r²SCAN gives the (010) facet of monoclinic W3Eu2O12 (C2/c) (4 O termination above 2 O) a theoretical energy gap at the surface of 0.63 eV.

r²SCAN gives the (10-10) surface of GeSi3O8 (P3221) (ending in half a plane of Si over 2 O) a theoretical energy gap at the surface of 5.32 eV.

r²SCAN predicts that the (10-1) facet of monoclinic TaSrF7 (P21/m) (F termination above 2 F) has a theoretical energy gap at the surface of 5.88 eV.

r²SCAN predicts that the (11-1) surface of M-YTaO4 (C2/c) (ending in O over Y) has a theoretical energy gap at the surface of 4.65 eV.

r2SCAN+rVV10 predicts that the (010) facet of monoclinic Ag3RbTe2 (C2/m) (Ag3RbTe2 termination above Ag3RbTe2) has a theoretical energy gap at the surface of 0.58 eV.

r2SCAN+rVV10 gives the (100) facet of monoclinic IrAsS4 (C2/m) (S termination above S and IrAs) a theoretical energy gap at the surface of 0.35 eV.

r²SCAN predicts that the (110) facet of orthorhombic Bi2O2S (Pnnm) (Bi termination above O) has a theoretical energy gap at the surface of 1.23 eV.

r2SCAN+U gives the (11-1) facet of clinopyroxene CoSrGe2O6 (SrO termination above O) a theoretical energy gap at the surface of 2.52 eV.

r²SCAN predicts that the (11-20) surface of Sr3EuRhO6 (R-3c) (ending in 2 Sr over 2 O) has a theoretical energy gap at the surface of 0.39 eV.

r²SCAN predicts that the (010) surface of YBiO4 (P2/c) (ending in 2 O over Y) has a theoretical energy gap at the surface of 1.18 eV.

r2SCAN+U predicts that the (101) facet of orthorhombic CoKCs2F6 (Immm) (a half-occupied layer of K termination above Cs) has a theoretical energy gap at the surface of 2.54 eV.

r²SCAN predicts that the (0001) facet of rhombohedral V2Sr2BaO8 (R-3m) (Sr termination above 3 O) has a theoretical energy gap at the surface of 4.12 eV.

r²SCAN gives the (103) facet of tetragonal Sc2O2Te (I4/mmm) (O termination above Sc2Te) a theoretical energy gap at the surface of 0.00 eV.

r²SCAN gives the (010) surface of ZrTiO4 (P2/c) (ending in 2 O over Zr) a theoretical energy gap at the surface of 3.49 eV.

r2SCAN+rVV10 predicts that the (31-1) facet of monoclinic Ti3Pb2O8 (C2/m) (O termination above O and Ti) has a theoretical energy gap at the surface of 1.89 eV.

r²SCAN predicts that the (01-11) facet of trigonal ordered Ge0.5Si0.5O2 (P3121) (a half-occupied layer of GeO2 termination above GeO2 and Si) has a theoretical energy gap at the surface of 4.37 eV.

r²SCAN predicts that the (001) surface of CaLa2O4 (Pnma) (ending in O over O and Ca) has a theoretical energy gap at the surface of 3.49 eV.

r2SCAN+U predicts that the (2-1-14) facet of trigonal GaInMnF6 (P312) (F termination above MnInGaF4) has a theoretical energy gap at the surface of 3.48 eV.

r2SCAN+U predicts that the (011) surface of SrMn(SeO3)2 (P21/c) (ending in O over Mn) has a theoretical energy gap at the surface of 3.69 eV.

r2SCAN+rVV10 predicts that the (110) surface of antifluorite Rb2O (Fm-3m) (ending in half a plane of Rb2O over Rb2O) has a theoretical energy gap at the surface of 0.78 eV.

r2SCAN+U+rVV10 gives the (010) facet of triclinic V2Te2O7F2 (P-1) (O termination above F) a theoretical energy gap at the surface of 1.82 eV.

r2SCAN+rVV10 predicts that the (100) facet of orthorhombic BiAuNa2 (Cmcm) (Na termination above AuBi) has a theoretical energy gap at the surface of 0.49 eV.

r2SCAN+rVV10 predicts that the (105) facet of orthorhombic ordered BaTe0.2Se0.8 (Immm) (Ba5TeSe4 termination above Ba5TeSe4) has a theoretical energy gap at the surface of 2.00 eV.

r2SCAN+U predicts that the (11-1) surface of Ni2P2O7 (C2/m) (ending in half a plane of O over half a plane of O and P) has a theoretical energy gap at the surface of 2.51 eV.